First-principles data

Task: estimate the HSE06, as a correction to r²SCAN+rVV10 result for the (2 2 -3) surface of monoclinic CdMg3TeSe3 (space group Cm, monoclinic) (against: water).
Answer: E_vac − E_VBM (HSE06) 6.52 eV and depth of the HSE06 conduction band minimum below the vacuum level 3.70 eV

Task: estimate the HSE06, as a correction to r²SCAN+rVV10 result for the (0 0 1) surface of tetragonal Mo3MnCa3NaO16 (space group P-4, tetragonal) (remark: from the mean of two faces 0.4 eV apart).
Answer: E_vac − E_VBM (HSE06) 8.24 eV and EA (HSE06, most stable surface) 5.98 eV